Simulation summary

When trigonal Ni₉BC₄N (No. 156) is calculated with r²SCAN (remark: the magnetic order is undecided), the net spin moment is 0.45 μB/atom.